Simulation summary

- BeO in I4/m: r2SCAN m*$_{DOS}$ (electrons) 0.63 m₀, N$_C$ (300 K) 1.2e+19 cm⁻³, spacing of the two lowest CBs 3.22 eV, hole mass 1.7 m₀, m$_{dh}$* 2.3 m₀, 300 K effective density of valence-band states N$_V$ 8.7e+19 cm⁻³
- C$_{26}$H$_{36}$N$_4$O$_6$ in P-1: r2SCAN+rVV10 m*$_{DOS}$ (electrons) 5.3 m₀, N$_C$ (300 K) 3.1e+20 cm⁻³, spacing of the two lowest CBs 0.15 eV, hole mass 21 m₀, m$_{dh}$* 12 m₀, 300 K effective density of valence-band states N$_V$ 1.1e+21 cm⁻³
- wurtz-stannite Li$_2$CdSiS$_4$: r2SCAN m*$_{DOS}$ (electrons) 0.34 m₀, N$_C$ (300 K) 4.9e+18 cm⁻³, spacing of the two lowest CBs 0.50 eV, hole mass 1.7 m₀, m$_{dh}$* 3.0 m₀, 300 K effective density of valence-band states N$_V$ 1.3e+20 cm⁻³
- KEr(SO$_4$)$_2$ (potassium erbium double sulfate) in P2$_1$/c: r2SCAN m*$_{DOS}$ (electrons) 4.3 m₀, N$_C$ (300 K) 2.2e+20 cm⁻³, spacing of the two lowest CBs 0.00 eV, hole mass 21 m₀, m$_{dh}$* 17 m₀, 300 K effective density of valence-band states N$_V$ 1.8e+21 cm⁻³
- Ba2SmInS5 in Cmc21: r2SCAN+rVV10 m*$_{DOS}$ (electrons) 0.36 m₀, N$_C$ (300 K) 5.4e+18 cm⁻³, spacing of the two lowest CBs 0.31 eV, hole mass 1.2 m₀, m$_{dh}$* 1.5 m₀, 300 K effective density of valence-band states N$_V$ 4.8e+19 cm⁻³
- Cs2UAs2S6 in C2/m: r2SCAN+rVV10 m*$_{DOS}$ (electrons) 31 m₀, N$_C$ (300 K) 4.4e+21 cm⁻³, spacing of the two lowest CBs 0.00 eV, hole mass 1.6 m₀, m$_{dh}$* 3.5 m₀, 300 K effective density of valence-band states N$_V$ 1.6e+20 cm⁻³
- Ba$_3$MgPu$_2$O$_9$ in P-3m1: r2SCAN m*$_{DOS}$ (electrons) 25 m₀, N$_C$ (300 K) 3e+21 cm⁻³, separation between the lowest conduction band and the next one of the same spin 0.00 eV, hole mass 11 m₀, m$_{dh}$* 11 m₀, 300 K effective density of valence-band states N$_V$ 9.5e+20 cm⁻³
- ZnScInTe$_3$ in Pnma: r2SCAN+rVV10 m*$_{DOS}$ (electrons) 1.6 m₀, N$_C$ (300 K) 5e+19 cm⁻³, spacing of the two lowest CBs 0.00 eV, hole mass 0.49 m₀, m$_{dh}$* 1.1 m₀, 300 K effective density of valence-band states N$_V$ 2.8e+19 cm⁻³
- CuInSnSe$_4$ in Imma: r2SCAN+rVV10 m*$_{DOS}$ (electrons) 0.10 m₀, N$_C$ (300 K) 8.1e+17 cm⁻³, spacing of the two lowest CBs 0.10 eV, hole mass 0.81 m₀, m$_{dh}$* 2.8 m₀, 300 K effective density of valence-band states N$_V$ 1.2e+20 cm⁻³
- Ta$_2$Co$_2$InSb in I-42d: r2SCAN m*$_{DOS}$ (electrons) 1.9 m₀, N$_C$ (300 K) 6.6e+19 cm⁻³, spacing of the two lowest CBs 0.00 eV, hole mass 0.69 m₀, m$_{dh}$* 1.3 m₀, 300 K effective density of valence-band states N$_V$ 3.7e+19 cm⁻³
- CsYSnI$_6$ in P312: r2SCAN+rVV10 m*$_{DOS}$ (electrons) 4.3 m₀, N$_C$ (300 K) 2.2e+20 cm⁻³, spacing of the two lowest CBs 0.11 eV, hole mass 3.8 m₀, m$_{dh}$* 4.2 m₀, 300 K effective density of valence-band states N$_V$ 2.1e+20 cm⁻³
- Sr$_8$V$_6$O$_{19}$ in C2: r2SCAN+U m*$_{DOS}$ (electrons) 5.6 m₀, N$_C$ (300 K) 3.3e+20 cm⁻³, separation between the lowest conduction band and the next one of the same spin 0.06 eV, E$_{CBM}$(opposite spin) − E$_{CBM}$ 0.13 eV, hole mass 2.4 m₀, m$_{dh}$* 1.9 m₀
- CdBeSe$_2$ in P-4m2: r2SCAN m*$_{DOS}$ (electrons) 0.18 m₀, N$_C$ (300 K) 1.9e+18 cm⁻³, spacing of the two lowest CBs 1.27 eV, hole mass 0.64 m₀, m$_{dh}$* 1.4 m₀, 300 K effective density of valence-band states N$_V$ 4.1e+19 cm⁻³
- CsHgNiF$_6$ in Imma: r2SCAN+U m*$_{DOS}$ (electrons) 4.7 m₀, N$_C$ (300 K) 2.6e+20 cm⁻³, separation between the lowest conduction band and the next one of the same spin 0.21 eV, hole mass 3.4 m₀, m$_{dh}$* 6.6 m₀, 300 K effective density of valence-band states N$_V$ 4.3e+20 cm⁻³
- Cs3AsCl6 in P21/c: r2SCAN+rVV10 m*$_{DOS}$ (electrons) 4.2 m₀, N$_C$ (300 K) 2.2e+20 cm⁻³, spacing of the two lowest CBs 0.00 eV, hole mass 2.1 m₀, m$_{dh}$* 3.0 m₀, 300 K effective density of valence-band states N$_V$ 1.3e+20 cm⁻³
- TiOSCl$_6$ in P-1: r2SCAN+U+rVV10 m*$_{DOS}$ (electrons) 7.6 m₀, N$_C$ (300 K) 5.2e+20 cm⁻³, spacing of the two lowest CBs 0.01 eV, hole mass 3.4 m₀, m$_{dh}$* 3.6 m₀, 300 K effective density of valence-band states N$_V$ 1.7e+20 cm⁻³